Calculated properties

Formula & Space group & Case & Theory & Remark & Surface formation energy [J/m²] \\
\hline
pyrite-type GeN$_2$ & - & (110) surface, film thickness 8.3 Å & WC & doubtful: it includes the strain energy of another functional's geometry & 2.61 \\
copper gallium telluride CuGa$_2$Te$_4$ & #121 & (101) surface, film thickness 10.3 Å & DFT (PBEsol) & - & 0.45 \\
niobium palladium silicide NbPdSi & #189 & (10-10) surface, film thickness 9.2 Å & HSE12s & doubtful: it includes the strain energy of another functional's geometry & 2.08 \\
Fe-Co-Ga compound FeCo$_5$Ga$_6$ & #71 & (001) surface, film thickness 12.0 Å & hybrid DFT (HSE06) & doubtful: it includes the strain energy of another functional's geometry & 1.99 \\
scandium indium nitride ScIn$_2$N$_3$ & #156 & (11-20) surface, film thickness 5.2 Å & AM05 & doubtful: it includes the strain energy of another functional's geometry & 1.49 \\
europium indium iridium germanide EuIn$_2$Ir$_4$Ge$_4$ & #121 & (100) surface, film thickness 10.4 Å & hybrid DFT (HSE06) & doubtful: it includes the strain energy of another functional's geometry & 2.05 \\
titanium vanadium arsenide TiVAs & #129 & (100) surface, film thickness 10.6 Å & r2SCAN+D3(BJ)+SOC & - & 2.57 \\
Sc-Ru-Al compound Sc$_2$Ru$_3$Al & #65 & (010) surface, film thickness 19.7 Å & r2SCAN+SOC & - & 2.05 \\